First-principles data

reaction Ti(CH3)* → Ti* + CH3* on Si-terminated C49-TiSi2(021) (axes a < c < b) by RPBE//rev-vdW-DF2 (remark: this method puts whole depositions too far uphill) => energy change of the surface reaction, each species adsorbed on its own -0.24 eV
SiHI$_{2}$(a) → SiHI(a) + I(a) on the Si-terminated (111) face of CoSi$_{2}$ by optB88-vdW//rev-vdW-DF2 (remark: not checked against measurements) => energy change of the surface reaction, each species adsorbed on its own -0.36 eV